crystal; space group; system; method; defect formation energy at the valence band maximum (q = +2) [eV]; defect formation energy at the valence band maximum (q = +1) [eV]; defect formation energy at the valence band maximum (q = 0) [eV]; defect formation energy at the valence band maximum (q = -1) [eV]
BaMo4O16P2; I-42m; v(O) center, site 8i at 0.13 0.13 0.59, in the growth that favours it most; r2SCAN with HSE06 band edges; 0.78; 1.12; 2.29; 5.11